AM05 gives AgCaSi2Zn (space group #5) (remark: doubtful: it includes the strain energy of another functional's geometry) an energy relative to the I-4m2 order of -0.068 meV/atom. HSE12s predicts that CCrHfN (space group #43) (remark: doubtful: it includes the strain energy of another functional's geometry) has an energy relative to the I-4m2 order of -10.70 meV/atom. BEEF-vdW predicts that CoRhScSi2 (space group #22) (remark: doubtful: it includes the strain energy of another functional's geometry) has an energy relative to the I-4m2 order of -6.823 meV/atom. HSE06 gives Pb4SSe2Te (space group Fmmm) (remark: doubtful: it includes the strain energy of another functional's geometry) an energy relative to the I-4m2 order of -7.198 meV/atom. HSE06 gives Ag2InSbSe4 (space group Fmmm) (remark: doubtful: it includes the strain energy of another functional's geometry) an energy relative to the I-4m2 order of 69.31 meV/atom. r2SCAN+SOC gives Ge2LaPdPt (space group #5) (remark: doubtful: it includes the strain energy of another functional's geometry) an energy relative to the I-4m2 order of -1.441 meV/atom. PBEsol predicts that CeCoIrSi2 (space group #22) (remark: doubtful: the cells may be in different spin or electronic states, so their differences needn't come from the stated change) has an energy relative to the I-4m2 order of -4.202 meV/atom. HSE06 predicts that CaFeGe2Ir (space group #5) (remark: doubtful: it includes the strain energy of another functional's geometry) has an energy relative to the I-4m2 order of -18.92 meV/atom. r2SCAN-L gives BrCl6CsCuK (space group #129) (remark: doubtful: it includes the strain energy of another functional's geometry) an energy relative to the I-4m2 order of -0.731 meV/atom. HSE06 gives CuGe2MnSr (space group #22) (ordered, space group F222) (remark: not the ground state; doubtful: it includes the strain energy of another functional's geometry) an energy relative to the I-4m2 order of 50.21 meV/atom. r2SCAN predicts that Au4CeGaZn (space group #131) (remark: doubtful: it includes the strain energy of another functional's geometry) has an energy relative to the I-4m2 order of -4.712 meV/atom.